Q: What does GGA-PBEsol give for YInGa2O6 (P-3m1, #164)?
A: The lowest optical phonon at the zone centre (negative if imaginary) is 90.73 cm⁻¹.

Q: What does GGA-PBEsol give for HfRuSi (F-43m, #216)?
A: The lowest optical phonon at the zone centre (negative if imaginary) is 158.9 cm⁻¹.

Task: estimate the GFN1-xTB (tight binding) result for ordered Sn0.125Si0.375Ge0.5 (Amm2, #38) (biaxial ε_∥ = -3%, (001) plane).
Answer: lowest optical phonon at the zone centre (negative if imaginary) 27.30 cm⁻¹

Task: estimate the GGA-PBE result for magnesium tungsten oxide (I4_1/amd, #141).
Answer: lowest optical phonon at the zone centre (negative if imaginary) 44.93 cm⁻¹